crystal, symmetry, case, functional, remark, result
NaIn₃P₂Se₂, "P4̄m2, tetragonal", -, DFT-HSE06, without LO-TO splitting, top zone-centre optical mode 332 cm⁻¹
ordered LiAl₀.₅Ga₀.₅I₄, "C2, monoclinic", uniaxially strained by -1.5% along [001], DFT-PBEsol, -, cell volume per atom 39 Å3/atom
ordered Al₀.₈In₀.₂P₀.₈Sb₀.₂, "I4̄, tetragonal", -, SCAN, -, calculated energy gap 1.8 eV
Be6S5O, P31m, -0.8% biaxial strain in the (0001) plane, r2SCAN+D3(BJ), -, min. optical phonon freq. at Γ (imag. as negative) 182.1 cm⁻¹; ε_∞ (isotropic average) 4.925; long-wavelength refractive index n_∞ averaged over polarisation directions 2.219; refractive index difference n_e − n_o 0.021